compound, system, method, remark, quadrupole coupling C_Q of ¹¹⁵In [MHz]
InGaZnO4 in the amorphous state, "In atom (bonded to 5 O and 1 H; to 6 O without the defect; 2.09 Å from the defect) at an O vacancy holding one H (charge +1; as H on metal; the missing O was bonded to 3 In and 1 Zn; nearest metals Zn at 1.8 Å, In at 2.2 Å, In at 2.3 Å, In at 2.5 Å and Zn at 3.0 Å)", LAK on r2SCAN geometries, "such values missed their lab check, which had only other elements; a learned potential made the glass", -222